Q: What does RPBE//r2SCAN+rVV10 give for the removal of one surface atom as AuH(g) on Au(100) slab, initially bare, with H surface coverage of 17.8 atoms per square nanometre (1.34 nm² cell) (remark: not checked against measurements; a rebuilt layer, which a real surface needn't reach; an upper bound)?
A: The removal energy of the most easily removed site found, with surface species providing any ligands is 1.39 eV.

Task: estimate the HSE06//r2SCAN+rVV10 result for the removal of one surface atom as AlCl3(g) on AlN(0001) surface precovered with 3/4 ML OH and 1/4 ML H2O atop Al, with 8.0 HCl per nm² then adsorbed (1.00 nm² cell) (remark: not checked against measurements; a rebuilt layer, which a real surface needn't reach; an upper bound; the polar slab has an unscreened field; the starting surface has a lower form).
Answer: removal energy of the most easily removed site found, with surface species providing any ligands 2.10 eV

Task: estimate the HSE06//r2SCAN+rVV10 result for the removal of one surface atom as NH3(g) on rearranged clean β-Si3N4(0001) + 4.0 H(ads) per nm² (1.50 nm² cell) (remark: not checked against measurements; an upper bound).
Answer: removal energy of the most easily removed site found, with surface species providing any ligands 6.70 eV

Q: What does r2SCAN+rVV10 give for the removal of one surface atom as Nb(g) on initially bare Nb(110), after adsorbing 4.3 F per nm² (0.92 nm² cell) (remark: not checked against measurements; an upper bound)?
A: The removal energy of the most easily removed site found, with surface species providing any ligands is 7.82 eV.

Q: What does r2SCAN+rVV10 give for the removal of one surface atom as H2O(g) on rearranged OH-terminated amorphous Ta2O5 after adsorption of 1.6 HCl/nm² (1.27 nm² cell) (remark: not checked against measurements; an upper bound; one patch of a glass that a learned potential made; the starting surface has a lower form)?
A: The removal energy of the most easily removed site found, with surface species providing any ligands is 0.81 eV.

Q: What does HSE06//r2SCAN+rVV10 give for the removal of one surface atom as GeF2(g) on Ge(111), with one H on each top Ge atom, after replacing 2.4 H per nm² by F (1.25 nm² cell) (remark: not checked against measurements; an upper bound)?
A: The removal energy of the most easily removed site found, with surface species providing any ligands is 3.84 eV.

Q: What does RPBE//r2SCAN+rVV10 give for the removal of one surface atom as Mo(g) on initially bare Mo(100), after adsorbing 5.1 H per nm² (0.79 nm² cell) (remark: not checked against measurements; a rebuilt layer, which a real surface needn't reach; an upper bound; r2SCAN+rVV10's magnetism here may be an artefact)?
A: The removal energy of the most easily removed site found, with surface species providing any ligands is 6.07 eV.

Task: estimate the RPBE//r2SCAN+rVV10 result for the removal of one surface atom as Cu(g) on Cu(100) slab, initially bare, with S surface coverage of 15.8 atoms per square nanometre (1.01 nm² cell) (remark: not checked against measurements; a rebuilt layer, which a real surface needn't reach; an upper bound).
Answer: removal energy of the most easily removed site found, with surface species providing any ligands 3.08 eV